Within r2SCAN+rVV10, the (101) surface of Ba3Ge2N2 in P21/m is found to have a surface energy of 0.79 J/m2.
A (101) slab of Li2CaSiO4 (lithium calcium silicate) in I-42m, no. 121 was studied in r²SCAN, where its surface energy equals 1.17 J/m2.
Within r2SCAN+U, a (100) slab of ZnMnFe4O8 in F-43m, no. 216 (remark: may be polar) is found to have a surface energy of 1.45 J/m2.
The (101) surface of K2Zn(NH2)4 in P-1 was studied in r2SCAN+rVV10, where its surface energy equals 0.27 J/m2.
Within GGA-PBEsol, the (111) surface of Ti4WIr3 in Im-3m is found to have a surface energy of 2.83 J/m2.
The (001) surface of DyAlO3 in Pnma was studied in r²SCAN, where its surface energy equals 1.88 J/m2.
Within r2SCAN+rVV10, a (151) slab of Sr2Pd3Bi5 in Cmc2_1, no. 36 is found to have a surface energy of 0.69 J/m2.
Within r²SCAN, the (013) surface of W3MnB4 in Pmm2 is found to have a surface energy of 2.81 J/m2.
A (10-12) slab of MnFe4Ga in P3m1, no. 156 was studied in r²SCAN, where its surface energy equals 1.98 J/m2.
A (10-1) slab of NaGeTe2 in P-1, no. 2 was studied in r²SCAN, where its surface energy equals 0.25 J/m2.
A (102) slab of chalcopyrite zinc tin arsenide was studied in r2SCAN+rVV10, where its surface energy equals 0.83 J/m2.
Within r2SCAN+rVV10, a (510) slab of Cu2ZnIn2S5 in C222, no. 21 is found to have a surface energy of 0.71 J/m2.